At the r²SCAN+DMFT at 600 K with a fixed double counting, paramagnetic level, CuMnS4 [P21/c, monoclinic] (double counting: fixed, bands: r2scan, kelvin: 600) shows a PM-state E_gap (DMFT) of 0.0 eV, a largest screened local moment along one axis from paramagnetic DMFT of 3.48 Bohr magnetons and a largest single-axis instantaneous local moment from dynamical mean-field theory of 3.68 Bohr magnetons.

According to DFT-r2SCAN, the (041) CdIn2Pt surface [Cmcm, orthorhombic] has a surface energy of 0.77 J m-2.

At the DFT-r2SCAN level, C9Ga9Mn12Nb4Zr2 [C2/m, monoclinic] shows a calculated band-gap energy of 0.00 eV.

At the DFT-r2SCAN level, La3O6Y [R-3, rhombohedral] shows a volume of 17.5 Å³ per atom.

At the DFT-HSE06 level, SrFe2S4 [I422] shows a calculated minimum direct energy gap of 2.71 eV.

According to optB86b-vdW, BiCu [P63/m, hexagonal] has a formation energy per atom of 0.14 eV per atom.

At the DFT-r2SCAN level, V2Fe4ZnSi [P4/mmm] shows a maximum atomic magnetic moment μ_max of 2.01 Bohr magnetons, a J_s of 0.00 T, a magnitude of the spin polarization at the Fermi level of 0.00 % and a lowest energy among non-FM spin configurations, referenced to FM of -7 meV per magnetic atom.

At the DFT-r2SCAN level, CoP2Sb [Immm, orthorhombic] (spin-restricted) shows a D_calc of 5.80 g/cm3, a cohesive energy (E_coh) of 3.61 eV per atom and a DOS(E_F) of 0.009 per eV per atom.

At the r²SCAN+rVV10 level, O5Pb2Zr [P21/m, monoclinic] shows a D_calc of 8.58 g/cm3, an energy relative to the most stable decomposition products of 37 meV per atom and a cohesive energy (E_coh) of 5.41 eV per atom.

According to r²SCAN+rVV10, Nb3S4 [P63mc, hexagonal] has a bulk modulus B of 109 GPa.

At the DFT-PBEsol level, C4SbZr5 [P63/mmc, hexagonal] shows a volume of 14.6 Å³ per atom.

At the r²SCAN+U level, F6FeMo [P2/c, monoclinic] shows a formation energy per atom of -2.71 eV per atom.